We ran optB88-vdW//rev-vdW-DF2 on the reaction MoHCp(CO)3(g) + 1/12 (CH3)3CNH2(g) → Mo(s) + 5/3 CH2CHCCH(g) + 1/12 CH3CN(g) + 3/2 CO2(g) (remark: this method missed its lab check, putting depositions too far uphill) and found that its electronic reaction energy is 3.14 eV, its reaction free energy with each gas at 1 bar (200 °C) is 1.39 eV, its reaction free energy with each gas at 1 bar (300 °C) is 1.04 eV and its reaction free energy with each gas at 1 bar (400 °C) is 0.69 eV.